| Crystal | Case | Method | Remark | Magnitude of the change in the vacuum-level step ΔE_vac due to doping [eV] |
|---|---|---|---|---|
| slab model of the tetragonal ZrO2 (101) surface (P42/nmc, free-standing, 6 cation layers) | indexed on a 3.6 × 3.6 × 5.2 Å cell, with 2 H2O taken up on each face, doped with 2 Al for Zr and 1 O vacancy per 45 Å² cell, dopants in the middle layers | r2SCAN+rVV10 | not checked against measurements; the doped film is only metastable; sensitive to the arrangement of H | 0.60 |